Computed values

Compound; Case; Method; Remark; E_rel of the parent crystal (reference: bulk monoclinic P21/c) [meV per cation]
a free-standing (112) film of 8 cation layers cut from tetragonal (P42/nmc) HfO2; indexed on a 3.6 × 3.6 × 5.2 Å cell, in-plane lattice relaxed, with areas as cut, bare; one-shot HSE06 on r2SCAN+rVV10 orbitals and geometries; not checked against measurements; 155.5
a free-standing (010) film of 2 cation layers cut from non-polar orthorhombic (Pbcn) ZrO2; indexed on a 5.0 × 5.6 × 5.2 Å cell, bare; r2SCAN on r2SCAN+rVV10 geometries; not checked against measurements; 125.9
a free-standing (100) film of 7 cation layers cut from tetragonal (P42/nmc) Hf0.5Zr0.5O2; indexed on a 3.6 × 3.6 × 5.2 Å cell, Hf and Zr in alternate planes, bare; LDA on r2SCAN+rVV10 geometries; not checked against measurements; 84.5